Computed values

Calculations on an In atom (bonded to 5 O at 2.03 to 2.40 Å) in reduced-density amorphous InGaZnO4 (ρ = 4.75 g cm⁻³) (quenched sample no. 1, free of defects) with LAK on r2SCAN geometries (remark: such values missed their lab check, which had only other elements; a learned potential made the glass) yield a quadrupole coupling C_Q of ¹¹⁵In of 314 MHz.
With PBE0-D3(BJ), we obtain for the gas-phase reaction Si(nPr)(OMe)3 + HF → Si(nPr)F(OMe)2 + MeOH a magnitude of the transition state's imaginary frequency of 420 cm-1, a F-H distance in the transition state (breaking bond) of 1.294 Å, a Si-O distance in the transition state (breaking bond) of 1.791 Å, a O-H distance in the transition state (forming bond) of 1.076 Å and a Si-F distance in the transition state (forming bond) of 2.046 Å.
With PBEsol, we obtain for the open step along [11-2] on the (111) surface of CoSi2 (fluorite structure, unreconstructed, terrace ending in a whole Si-Co-Si layer, one layer high, from the vicinal (375) surface with terraces 9.4 Å wide, lowest-energy edge termination in PBEsol at midway chemical potentials, whose least coordinated atom is Si with 5 neighbours, with 1 more Si atom per period than the crystal and its terraces would have) a lowering of the step energy by relaxation (per period) of 148 meV, a number of missing neighbours per period (within 2.76 Å, beyond the terraces') of 4, a step period of 6.51 Å and a step height of 3.07 Å.
With r2SCAN, we obtain for a metal with a share of the trapped electrons at an O vacancy (charge 0) in In-Ga-Zn oxide (amorphous, 2:1:1 metal atomic ratio) (remark: such values missed their lab check; a learned potential made the glass; some sites may ionize in a larger cell) a size of the quadrupole coupling C_Q of ⁷¹Ga (highest of 16 sites where that is Ga) of 31.3 MHz and a scatter (1σ) of the size of the quadrupole coupling C_Q of ⁷¹Ga (over 16 sites where that is Ga) of 5.4 MHz.
Calculations on Gd-substituted wurtzite AlN (16.7% cation-site substitution) ((0001) film, -2% biaxial strain, Al40Gd8N48 SQS cell, homogeneous polarization switching via the h-BN-like structure) with r2SCAN yield a spontaneous polarization (half the charge switched along c) of 131.0 μC/cm².
Calculations on a Si dangling bond (backed by one Ge, one O and one Si) near the interface of HfO2/SiO2 on Si0.75Ge0.25(001) strained to Si (0.6 Å into the Si0.75Ge0.25 from interface 1, the upper (001) face of Si0.75Ge0.25 against SiO2, total charge 0, reaction: Si-F + H2O → Si-OH + HF) with r2SCAN (remark: one path at one site in one model; not checked against measurements) yield a reaction energy (final less initial state) of 1.87 eV.
Calculations on an extra Cu atom in amorphous Ta2O5 (charge +1, Fermi level at mid-gap, mean over cells' lowest sites) with HSE06 on r2SCAN geometries (remark: not checked against measurements; a learned potential made the glass) yield a solution energy (against a free Cu atom) of -3.26 eV.
With LC-ωPBE-D3(BJ)/SMD//B3LYP-D4, we obtain for the aqueous cleavage of the Si-Si bond of Si(SiH3)(CH3)(OH)-SiH3 (a cluster model of silicon with carbon) by HF2⁻ (3 additional explicit water molecules, 1 M etchant, associative mechanism) (remark: this method missed its lab check) a Gibbs energy of the product complex relative to the separated reactants (25 °C) of -86.9 kJ/mol.
With B3LYP-D4/C-PCM, we obtain for the aqueous cleavage of the Si-O bond of Si(CH3)3-OSiH3 (a cluster model of a low-k organosilicate) by HO2⁻ (keeping its O-O bond) (3 further explicit waters, etchant at 1 mol/L, associative path) (remark: this method missed its lab check) a Gibbs energy rise at 25 °C (between the two points that set ωB97M-V's barrier) of 78.2 kJ/mol.
With rev-vdW-DF2, we obtain for the step in which adsorbed CH3CCHC(CH2)O and adsorbed O react to give adsorbed CH3CCHC(CH)O and adsorbed OH on Mo(321) (remark: not checked against measurements) a reaction energy (each species adsorbed separately) of 0.37 eV.
With r2SCAN+rVV10, we obtain for polar orthorhombic (Pca21) Hf0.5Zr0.5O2 with N on 3.12% of the anion sites and compensating vacancies on 1.56% of the O sites (cell and ions relaxed to zero stress, single Hf16Zr16O61N2 SQS cell, single-domain state, 1 along the long axis, 3 along P measured from the fluorite phase) (remark: not checked against measurements) an elastic constant C44 of 87 GPa, an elastic constant C55 of 89 GPa and an elastic constant C66 of 123 GPa.
Calculations on rock salt tin antimonide (geometry optimized at the r²SCAN level) with LAK + Boltzmann transport with a constant relaxation time (remark: the same calculation in r2SCAN missed its lab check on Hall coefficients for a constant mean free path; without dispersion, so weakly bound layers or chains may lie too far apart) yield an ordinary weak-field Hall coefficient at 295 K (negative if electron-like) of -1.87 ×10⁻¹⁰ m³/C.
Calculations on the reaction Ti-O + H2O → Ti-OH + H-O of one molecule with one Ti-O bond in amorphous SrTiO3 network (at a representative 1.78 Å Ti–O bond, attacked Ti coordinated by 4 O, leaving O by 1 Ti and 3 Sr at 99°, 108° and 133° to the bond) with rev-vdW-DF2 on r2SCAN+rVV10 geometries (remark: barely checked against measurements; a learned potential made the glass; other bonds change too; probably about 0.2 eV too low, to judge by coupled cluster on molecules; the search is unsure in glasses with a metal; the attacked bond doesn't fully break) yield a transition-state energy (relative to the free gas and the empty glass) of 0.70 eV.
Calculations on C_i in m-hafnium oxide (net magnetization 0 μB (q = +4), 1 μB (q = +3), metastable geometry for q = +4) with HSE06 (remark: one charge is never the lowest (negative U); the host also self-traps holes; such barriers missed their lab check, and real ones can be far lower) yield a classical capture barrier from the configuration-coordinate curves (hole capture at charge +3) of 0.01 eV and a Marcus capture barrier (hole capture at charge +3) of 0.02 eV.
Calculations on the reaction Mo(cht)(CO)3 → Mo(cht)(CO)2* + CO (Mo(cht)(CO)3 = tricarbonyl(cycloheptatriene)molybdenum) at a full inhibitor layer of bis(dimethylamino)dimethylsilane (bound by SiMe2(NMe2)2 + H* → SiC4H12N* + C2H7N; 2.1 per nm²), less one molecule per cell, on amorphous SiO2 with 4.1 OH/nm² (slab cell with a surface area of 1.45 nm²) with HSE06-D3(BJ)//r2SCAN+rVV10 (remark: not checked against measurements; one patch of a glass that a learned potential made; the reference layer relaxed to a lower form; the slab has a lower form) yield a reaction energy (from the separated reactants to the adsorbed products) of 0.75 eV.
With ωB97X-D3(BJ), we obtain for gaseous [CuH]2 (name: copper monohydride dimer) a zero-point energy of 0.351 eV.
With RPBE//rev-vdW-DF2, we obtain for Mo(NH2)F3* rearrangement to Mo(HF)(NH)F2* over Mo/N-terminated β-Mo2N(001) (remark: this method puts whole depositions too far uphill) a reaction energy (each species adsorbed separately) of 1.99 eV.
With ωB97M-V//ωB97X-D3(BJ), we obtain for homolytic cleavage of the Mn–H bond in gaseous MnH (remark: not checked against measurements; a ground state's spin is unsure) a bond dissociation energy at 0 K of 1.44 eV.
With RPBE on rev-vdW-DF2 geometries, we obtain for Li single atom on pristine 1H-phase TaS2 monolayer, free-standing (remark: the same calculation in r2SCAN+rVV10 missed its lab check) a binding energy (at its deepest site, against the free atom, positive if bound) of 3.26 eV and an energy relative to the free atom (at the transition state for passing through) of 1.15 eV.
With r2SCAN+rVV10 on rescaled rev-vdW-DF2 geometries, we obtain for one Ag atom filling a single Si vacancy 0.6 Å beneath the Co/Si-terminated (100) facet of CoSi (Ag displaced from the lattice site after relaxation) (remark: the same calculation in rev-vdW-DF2 missed its lab check on pure metals; the slab may have a lower magnetic state; the clean slab may be magnetic) a substitution energy (Ag taken from solid Ag, Si returned to solid Si) of 2.29 eV.
With r2SCAN-D4//ωB97X-D3(BJ), we obtain for gaseous TaFCl4 (name: tetrachlorofluorotantalum) (remark: not checked against measurements) a vertical ionization energy of 10.96 eV, an adiabatic ionization energy of 10.28 eV, a vertical electron affinity of 1.65 eV, an adiabatic electron affinity of 2.25 eV and an anion vertical detachment energy of 2.57 eV.
With rev-vdW-DF2, we obtain for an adlayer of TiCp on N/Ti-terminated TiN(100) (lateral cell area: 1.34 nm²) (remark: not checked against measurements; lies above a mixture of thinner and denser layers in rev-vdW-DF2) a mean formation energy per adsorbate (1.5 per nm², against Ti(s), CH4(g) and H2(g)) of 4.56 eV.
With RPBE//rev-vdW-DF2, we obtain for iPr-dad adsorbed on Al/Ni-terminated NiAl(110) (iPr-dad: 1,4-diisopropyl-1,4-diazabutadiene) (remark: the same calculation in rev-vdW-DF2 missed its lab check) an adsorption energy (negative if bound) of 0.01 eV and a formation energy (against CH4(g), NH3(g) and H2(g)) of 9.61 eV.
Calculations on Sn-doped m-HfO2 (P21/c), 37.5 cat% Sn (no applied stress, one SQS realization with cell contents Hf20Sn12O64) with PBEsol (remark: not checked against measurements; the monoclinic phase is strongly distorted) yield a computed band gap (counting any defect levels) of 2.96 eV.